PBEsol run on monoclinic AlIn₃Ge₂S₂ (C2) finished: orientationally averaged effective hole mass (harmonic average) = 0.542 m₀
PBEsol run on cubic cesium barium mercury antimonide (CsBaHgSb) (F4̄3m) finished: volume per atom = 37.8 Å^3/atom